Calculated properties

C2HoKO6 [No. 15], neutral K-site vacancy, K-rich; r²SCAN; formation energy 5.43 eV
Bi8Se3 [No. 166], neutral Bi-site vacancy, Wyckoff 6c, x = 0, y = 0, z = 0.36, bismuth-rich; r2SCAN+rVV10; formation energy 0.47 eV
CdTe2Zn [No. 115], neutral Cd-site vacancy, Cd-rich; r2SCAN+rVV10; formation energy 2.56 eV
Ca3InP3 [Pnma], neutral P vacancy, site 4c at 0.05 0.25 0.37, P-rich; r²SCAN; formation energy 2.40 eV
dicobalt carbide (Co2C) [No. 58], neutral Co-site vacancy, Co-rich; r²SCAN; formation energy 1.17 eV
Ba2Cu5F14 [No. 15], neutral Ba-site vacancy, Ba-rich; r²SCAN; formation energy 10.93 eV
BaRh2Ge2 [I4/mmm], neutral Ge vacancy, Ge-rich; r²SCAN; formation energy 2.79 eV
CoTi4S8 [C2/m], neutral Co vacancy, Co-rich; r²SCAN; formation energy 0.67 eV
Ba3SiO5 [I4/mcm], neutral Ba vacancy, site 8h at 0.18 0.68 0, Ba-rich; r²SCAN; formation energy 6.62 eV
Ge3SiTi4 [No. 11], neutral Ge-site vacancy, in the germanium-rich limit, 2e position at fractional coordinates 0.84, 0.25, 0.03; r²SCAN; formation energy 2.19 eV
alpha-germanium(IV) nitride, neutral Ge-site vacancy, Wyckoff 6c, x = 0.08, y = 0.51, z = 0, germanium-rich; r²SCAN; formation energy 6.49 eV
IrTe2 [C2/m], neutral Ir vacancy, site 2a at 0 0 0, Ir-rich; r²SCAN; formation energy 1.27 eV